Simulation summary

| formula | space group | theory | volume [Å³ per atom] |
|---|---|---|---|
| LaO6SbTi | No. 149 | r2SCAN | 13.6 |